orthorhombic ordered Si2.5Ge0.5C2 (Imm2, orthorhombic) by r2SCAN -> atomic volume 11.9 A^3/atom
monoclinic Br2 H2 O2 Pb1 Sr1(010) (Cm, monoclinic), 6.0 Å slab by sX-LDA -> theoretical E_g 3.80 eV